Sc3SbTe2 in Immm, (105) surface / r²SCAN / E_vac − E_F 3.27 eV
L12 Fe3Ga in Pm-3m, (221) surface / r²SCAN / E_vac − E_F 4.35 eV
AgZnZr in P6_3/mmc, #194, (10-12) face / r²SCAN / E_vac − E_F 4.02 eV
FeSi-type AlPt, (110) face / r²SCAN / E_vac − E_F 4.65 eV
HfMoNb2 in Fm-3m, #225, (210) face / r²SCAN / E_vac − E_F 3.85 eV
Sc4Zn3Ga in R-3m, (01-12) surface / r²SCAN / E_vac − E_F 3.54 eV
CaCu5-type Pt5Sr, (21-31) face / r²SCAN+rVV10 / E_vac − E_F 4.59 eV
Co3Fe8 in C2/m, #12, (110) face / r²SCAN / E_vac − E_F 4.12 eV
ordered Ag2Te0.5S2.5 in I4/m, #87, (321) face / r²SCAN+rVV10 / E_vac − E_F 5.50 eV
Ni3RhSi4 in P2_1/m, #11, (011) face, spin-unpolarized / r²SCAN / E_vac − E_F 4.67 eV
MgRu4Si3 in P4/mmm, #123, (001) face / r²SCAN / E_vac − E_F 3.59 eV
N4Sc3Zr2 in C2/m, #12, (001) face / r²SCAN / E_vac − E_F 3.53 eV
UAl in Pmma, (101) surface / r²SCAN / E_vac − E_F 3.83 eV
Mg2SnZr in P4/mmm, #123, (110) face / r²SCAN / E_vac − E_F 3.46 eV
Fe5Sn in P-3m1, #164, (01-11) face / r²SCAN+rVV10 / E_vac − E_F 4.07 eV
Ho3S2 in R-3m, (01-15) surface / r²SCAN / E_vac − E_F 2.90 eV